{"formula": "La2Pd4Al3Si", "sg": "P-4m2", "case": "+1.6% biaxial strain in the (100) plane", "xc": "rMS-RPBEl", "remark": "doubtful", "average DOS within approximately ±0.2 eV of the Fermi level [states/eV per atom]": 0.623}
{"formula": "TiCr2AlC2", "sg": "P63/mmc", "xc": "DFT (r2SCAN)", "average DOS within approximately ±0.4 eV of the Fermi level [states/eV per atom]": 0.511, "electron spin polarization in an energy window around EF [%]": 31.00, "maximum site-projected spin moment [μ_B]": 1.528}
{"formula": "Cs2CAs2", "sg": "I4/mmm", "xc": "DFT (PBEsol)", "k (193 nm)": 0.717, "direction-averaged n(0)": 1.827}
{"formula": "Al2InAs3", "sg": "Cmc21", "xc": "hybrid DFT (HSE06)", "theoretical minimum vertical band gap [eV]": 2.003}
{"formula": "Ga4AlBP4Sb2", "sg": "Cm", "xc": "SevenNet-l3i5 (machine-learned potential)", "formation energy [eV per atom]": -0.23}
{"formula": "wurtzite AlN", "sg": "P63mc", "case": "+1.12% shear strain between [11-20] and [1-100]", "experiment": "unstrained AlN (adamantine, P63mc): band gap = 6.2 eV (300 K)", "xc": "HLE17", "theoretical minimum vertical band gap [eV]": 4.874}
{"formula": "LaF3", "sg": "P63/m", "experiment": "LaF3 (P-3c1): Poisson's ratio = 0.32; LaF3 (hexagonal, P-3c1): Debye temperature = 392 K", "xc": "DFT (r2SCAN)", "C33 [GPa]": 149.6, "C44 [GPa]": 36.34, "Poisson's ratio (Voigt–Reuss–Hill average)": 0.317, "longitudinal sound speed in the polycrystalline material [km s⁻¹]": 4.122, "transverse acoustic velocity vT in polycrystalline form [km s⁻¹]": 2.134, "elastic Debye temperature θD [K]": 279.4}
{"formula": "PdSe", "sg": "P63mc", "xc": "PET-OMat-S (machine-learned potential)", "remark": "doubtful: it includes the strain energy of another functional's geometry", "formation energy [eV per atom]": -0.11}
{"formula": "LaOsAl4", "sg": "Pmma", "case": "-1.2% biaxial strain in the (010) plane", "xc": "DFT (PBEsol)", "average DOS within approximately ±0.4 eV of the Fermi level [states/eV per atom]": 0.408, "average in-plane stress (tensile positive) [GPa]": -2.164}
{"formula": "CsGeI2Br", "sg": "Pmmm", "xc": "PBEsol+D3(BJ)", "atomic volume [Å^3/atom]": 35.5}
{"formula": "C2H4Se2", "sg": "Pna21", "xc": "HSE06+D3(BJ)", "theoretical bandgap [eV]": 2.43}
{"formula": "Ca2TiO3F2", "sg": "P4/nmm", "xc": "DFT (PBEsol)", "harmonic average of the effective mass of holes over crystal directions [m0]": 1.408}